crystal	symmetry	method	result	experiment
alpha-HfIN	-	rev-vdW-DF2	density 7.40 g/cm³; energy above competing phases -107 meV/atom	-
LiNbO3	Pna2_1	r²SCAN	density 4.60 g/cm³; energy above competing phases 31 meV/atom; cohesive energy 6.07 eV/atom	LiNbO3 (R3c): density 4.7 g/cm³ (single crystal, Li-deficient)
Ca3Cd4Rh2	P-62m	r²SCAN	density 6.30 g/cm³; cohesive energy 2.72 eV/atom; states at Fermi level 0.456 per eV per atom	-
GaIrSi	F-43m	PBE	density 9.71 g/cm³; energy above competing phases 138 meV/atom; cohesive energy 5.22 eV/atom; states at Fermi level 0.58 per eV per atom	-
I3Sc	P6_3/mmc	r2SCAN+D4	density 3.82 g/cm³; energy above competing phases 132 meV/atom	I3Sc (R-3): density 4.65 g/cm³
Lu2SbCl2	P-3m1	r2SCAN+rVV10	density 6.90 g/cm³; energy above competing phases 127 meV/atom; cohesive energy 4.69 eV/atom; states at Fermi level 0.28 per eV per atom	-
Au2LiY	Fm-3m	r²SCAN	density 10.21 g/cm³; energy above competing phases 45 meV/atom; cohesive energy 3.87 eV/atom; states at Fermi level 0.62 per eV per atom	-
BaFSbZn	P4/nmm	r2SCAN+rVV10	density 6.02 g/cm³; energy above competing phases -27 meV/atom; cohesive energy 3.93 eV/atom	-